1. regular Si-Si bond + N, near the SiO2/Si0.5Ge0.5(001) interface (Si0.5Ge0.5 strained to Si), 1.6 angstroms inside the Si0.5Ge0.5 from interface 1: DFT-HSE06 (remark: one site in one model; the defect moves or rebonds away from this site; not checked against measurements) passivation reaction energy (negative if exothermic) exchanging atoms with N2 molecules (Fermi level at mid-gap of Si0.5Ge0.5) -1.31 eV, passivation reaction energy (negative if exothermic) from NH3, releasing 3/2 H2 (Fermi level at mid-gap of Si0.5Ge0.5) -0.20 eV
2. baddeleyite-type hafnium oxide, complex of a nitrogen interstitial and a titanium-for-hafnium substitution, charge 0, spin 1/2, about C1 symmetry, nucleus: Hf with 6 O at 2.03 to 2.25 Å and 1 N at 2.24 Å, 2.24 Å from the atom with the most spin: DFT-HSE06 (remark: hardly checked against measurements for such a metal; this charge is never the stable one; the isotropic part lacks core polarization) isotropic ¹⁷⁷Hf hyperfine coupling a 17.2 MHz, axial ¹⁷⁷Hf hyperfine coupling b (A∥ = a + 2b) 2.24 MHz
3. reaction Ru(acac)2(CO)2* → Ru(CH3C(O)CHC(CH2)O)(acac)(CO)2* + H* on Al/Ru-terminated RuAl(110), acac: acetylacetonate: optB88-vdW//rev-vdW-DF2 (remark: the same calculation in rev-vdW-DF2 missed its lab check) activation barrier from the adsorbed reactant 0.09 eV, energy of the transition state relative to the gas-phase reactant -2.91 eV
4. reaction Si(OH)3-OSn(OH)3 + H2O (aqueous Si–O cleavage, Sn silicate cluster model), extra explicit H2O: 3, medium: pure water, mechanism: associative: ωB97M-V/C-PCM//B3LYP-D4 (remark: this method missed its lab check; the change with temperature is unreliable; the metal has fewer neighbors than in many solids, so may react far more easily than its film; the metal may hold too few waters; forms with a further bridge, which can be much lower, were left out) log10 of the Eyring rate per bond in s⁻¹ (80 °C, in pure water) 3.1, log10 of the Eyring rate per bond in s⁻¹ (160 °C, in pure water) 4.7
5. free-standing rutile (P42/mnm) GeO2(110) slab with 6 cation layers, 2×1 cell, bare, 2 Sc_Ge + 1 V_O per 36 Å² cell, dopants in the second cation layer: r2SCAN on r2SCAN+rVV10 geometries (remark: not checked against measurements) solution energy (taking up bixbyite Sc2O3 and giving off rutile GeO2) 1.277 eV per Sc, change on doping in the vacuum-level step (face near the dopants minus far face) -2.15 eV
6. niobium carbide (Fm-3m, cubic), vacancy-mediated migration of antimony, on the Nb sublattice, in a pair with one Nb vacancy: RPBE on r2SCAN geometries (remark: not checked against measurements; the ideal crystal is unstable in this method; activation energies built on it missed their lab check) migration barrier (in all three dimensions) 4.60 eV, top of the highest hop in which the guest moves (above the lowest guest-vacancy pair) 2.43 eV
7. α-cristobalite SiO2(101) at a hydroxyl coverage of 4.9 nm⁻² (one OH per silanol Si), reaction O-Ta(NtBu)(NEtMe)2* + H2O → O-Ta(NtBu)(NEtMe)(OH)* + HNEtMe (co-reactant's ligand exchange; following O-H* + Ta(NtBu)(NEtMe)3 → O-Ta(NtBu)(NEtMe)2* + HNEtMe; the grafted Ta is bonded to one O of the surface), lateral cell size 1.63 nm²: r2SCAN+rVV10 (remark: the reference surface relaxed to a lower form) highest occupied level of the slab (before the step, relative to vacuum) -5.30 eV, lowest unoccupied level of the slab (before the step, relative to vacuum) -0.99 eV, change in the cell's outward dipole (at the transition state, from the surface before the step) -0.14 e Å, Hirshfeld charge of the reacting Ta atom (at the transition state) 0.90 e
8. BP:Ge (F-43m, [Ge] = 1.3×10²¹ cm⁻³, 3.12% of the P sublattice), periodically repeated neutral dopants, lattice constants fixed at the undoped r2SCAN values, no SOC: LAK on r2SCAN geometries (remark: not checked against measurements) Fermi level below the valence band edge (undoped host with as many holes in jellium) 0.359 eV